Simulation summary

PBEsol run on single-layer GeSe with the SnS-type structure, at +4% strain along the zigzag axis with the other axis held, uniform polarization reversal at fixed lattice (remark: not checked against measurements; rough) finished: barrier out of a deeper well on the path = 11 meV per 4-atom cell